With HSE06, we obtain for a Si atom (bonded to 4 O at 1.60 to 1.62 Å; 5.4 Å into the amorphous SiO2 from the interface) in a stack of SiO2 on 4H-SiC(11-20) (remark: one small model of the interface) a q_IAO(Si) in the ground state of 1.84 e.

With rev-vdW-DF2, we obtain for the reaction SiBr2I2* → SiBr2I* + I* on Si-terminated C54-TiSi2(111) (remark: not checked against measurements) a ΔE_rxn (species adsorbed separately) of -1.24 eV.

Calculations on the gas-phase dissociative electron attachment e⁻ + BCl3(NMe3) → BCl3⁻ + NMe3 with PBE0-D3(BJ)//ωB97X-D3(BJ) (remark: not checked against measurements) yield a thermodynamic threshold energy at 0 K of 0.71 eV.

With r2SCAN, we obtain for Mg/Ge co-substituted wurtzite AlN with cation-site fractions of 8.33% Mg and 8.33% Ge (fully relaxed Al40Mg4Ge4N48 supercell, one special quasi-random structure) (remark: not checked against measurements) an a lattice parameter of 3.129 Å and a c-axis lattice constant of 5.017 Å.

With r²SCAN+rVV10, we obtain for Ce-doped polar orthorhombic ZrO2 (Pca2₁) with Ce on 12.5% of cation sites (film orientation (111), -2% biaxial strain, Zr28Ce4O64 simulation cell, one quasi-random structure) a V per cation of 34.16 Å³, a mean anion polar displacement (fluorite reference) of 0.269 Å and a half the trace of the in-plane stress tensor (tensile positive) of -7.2 GPa.

Calculations on IrIn2 in Fddd (r2SCAN structure, axes a < b < c) with PBEsol + Boltzmann transport with a constant relaxation time (remark: the same calculation in r2SCAN missed its lab check on Hall coefficients for a constant mean free path) yield an ordinary RH (B ∥ a, B → 0, 295 K) of -1.41 ×10⁻¹⁰ m³/C, a 295 K ordinary Hall coeff. (low field, B along b, − for electrons, + for holes) of 3.10 ×10⁻¹⁰ m³/C, a low-field ordinary Hall coefficient RH at 295 K for B ∥ c of 1.28 ×10⁻¹⁰ m³/C and an ordinary Hall coefficient R0 in the weak-field limit at 295 K, averaged over directions (negative for electron-like carriers) of 0.993 ×10⁻¹⁰ m³/C.

With one-shot HSE06 on r²SCAN+rVV10 orbitals and geometries, we obtain for free-standing wz-GaN(11-20) (bulk space group P6_3mc, thickness of 10 cation layers) (1 H2O(ads) per side per cell, cell area 29 Å²) (remark: not checked against measurements; sensitive to the arrangement of H) an ionisation energy change ΔIE from the bare film (bulk band-edge reference, two-face average) of 0.86 eV.

Calculations on the gas-phase EI fragmentation pathway PH2Cl + e⁻ → PHCl + H⁺ + 2e⁻ with ωB97M-V//ωB97X-D3(BJ) (remark: not checked against measurements) yield a thermodynamic threshold energy at 0 K of 16.73 eV.

With r²SCAN+rVV10, we obtain for La-doped antipolar orthorhombic Pbca Hf0.5Zr0.5O2 with 6.25% La on the cation sites and 1.56% charge-compensating O vacancies on the O sites (εxx = εyy = 0% referred to the polar phase's (001) plane, this phase's own lowest-energy orientation, one SQS realization, Hf15Zr15La2O63) an effective coordination number of O of 3.4 and an average bond length of O of 2.147 Å.

Calculations on RuH(PF3)2 on Al-terminated RuAl(100) with RPBE//rev-vdW-DF2 (remark: the same calculation in rev-vdW-DF2 missed its lab check) yield an E_form using solid Ru and HF, PH3 and H2 gases as references of -4.51 eV.

Calculations on the gas-phase reaction GaMe2(NHEt) → GaMe2 + NHEt with a collision-limit estimate on ωB97M-V//PBE0-D3(BJ) (remark: not checked against measurements) yield a log10 of the upper-bound first-order rate constant (s⁻¹) in the high-pressure limit at 200 °C of -20.5, a log10 of the upper-bound first-order rate constant (s⁻¹) in the high-pressure limit at 300 °C of -13.6 and a log10 of the upper-bound first-order rate constant (s⁻¹) in the high-pressure limit at 400 °C of -8.7.

With transition-state theory on RPBE//r²SCAN+rVV10, we obtain for the reaction AsH3(g) → AsH2* + H* (dissociative adsorption) at the two atoms of one dimer (bare Si and bare Si) on adsorbate-free Si(001)-2×1 with one P atom on the nearest crystallographically similar top site not bonded to the site (2.36 nm² supercell) (remark: r2SCAN+rVV10 missed its lab check on barriers) a log10 r (r in s⁻¹ per free site), from the gas phase at 1 Torr and 400 °C of 1.1, a log10 r (r in s⁻¹ per free site), from the gas phase at 1 Torr and 600 °C of 1.5, a log10 r (r in s⁻¹ per free site), from the gas phase at 1 Torr and 800 °C of 1.7 and a log10 r (r in s⁻¹ per free site), from the gas phase at 1 Torr and 1000 °C of 1.9.

Calculations on tantalum mononitride in P-6m2, #187 (WC-type, (11-22)[-1-123] shear, other stress components relaxed) with r2SCAN yield a strain perpendicular to the slip plane at a shear strain of 1.4% of -0.1 %, a strain perpendicular to the slip plane at a shear strain of 3.5% of -0.1 %, a strain perpendicular to the slip plane at a shear strain of 7% of -0.1 %, a strain perpendicular to the slip plane at a shear strain of 10.5% of 0.1 %, a strain perpendicular to the slip plane at a shear strain of 14% of 0.6 % and a strain perpendicular to the slip plane at a shear strain of 17.5% of 1.3 %.

Calculations on the reaction N(surface) + 3 HCl(g) → 3 Cl(surface) + NH3(g) on restructured clean β-Si3N4(0001) after N-to-Cl exchange of 2.0 N nm⁻² at 3 Cl per N removed (1.50 nm² supercell) with RPA@PBEsol//r²SCAN+rVV10 (remark: not checked against measurements; a rebuilt layer, which a real surface needn't reach; its edge-sharing tetrahedra may be unusually reactive) yield an average reaction energy from zero to this coverage of -7.27 eV.

With optB88-vdW//rev-vdW-DF2, we obtain for the surface reaction NbH(ads) → Nb(ads) + H(ads) on Si-terminated NbSi2(10-12) (remark: the same calculation in rev-vdW-DF2 missed its lab check; the surface itself rearranges) an ETS − EIS, with the adsorbed reactant as initial state of 0.50 eV.

With ωB97X-D3(BJ), we obtain for gaseous Zn(OH) (name: hydroxozinc) a q_Hirshfeld(Zn) of 0.33 e, a q_Hirshfeld(OH) of -0.33 e, an integrated spin density on the Zn atom (Hirshfeld partitioning) of 0.86 and a Hirshfeld spin population on the hydroxo ligand of 0.14.